DFT results

Formula  Space group  System  Theory  Remark  net unpaired spin inside the atomic Voronoi polyhedron [electrons]
c-silicon  -  point defect Cr_Si, charge -1, spin 3/2, about C3v symmetry, nucleus: Si with 4 Si at 2.36 Å, 3.84 Å from the atom with the most spin, mean of 6 alike  PBEsol on HSE06 geometries  -  0.002
baddeleyite-type hafnium oxide  -  N_O-N_O pair, charge +1, spin 1/2, on the O site with 3 Hf at a mean 2.08 Å and the O site with 3 Hf at a mean 2.08 Å, about C1 symmetry, nucleus: Hf with 5 O at 2.09 to 2.17 Å and 2 N at 2.10 to 2.19 Å, 2.1 Å from the atom with the most spin  PBEsol on HSE06 geometries  -  0.005
4H-SiC  P63mc  interstitial Ni, 4H polytype, charge +1, spin 1/2, about Cs symmetry, nucleus: Si with 4 C at 1.85 to 1.89 Å, 3.79 Å from the atom with the most spin, mean of 2 alike  DD-PBE0 on HSE06 geometries  -  0.011
beta-silicon nitride  -  point defect O_i, charge -1, spin 1/2, about Cs symmetry, nucleus: Si with 1 O at 1.76 Å and 4 N at 1.77 to 1.92 Å, 1.76 Å from the atom with the most spin  r²SCAN on HSE06 geometries  this charge is never the stable one  -0.011
alpha-quartz silica  P3221  point defect Au_Si, charge 0, spin 1/2, about C1 symmetry, nucleus: O with 1 Si at 1.65 Å and 1 Au at 1.88 Å, with the most spin  r²SCAN on HSE06 geometries  -  0.306